Calculated properties

MnFe2Ni9 (space group Cmmm), -1% biaxial strain in the (001) plane by DFT-PBEsol -> net magnetization 1.19 μB/atom
BaSr4Mn5O15 (space group R-3m) by PBE+U -> net magnetization 0.64 μB/atom
elpasolite Rb2KVF6 by RPBE -> net magnetization 0.20 μB/atom
Cd3MnAs2I2 (space group P3m1) by hybrid DFT (HSE06) -> net magnetization 0.62 μB/atom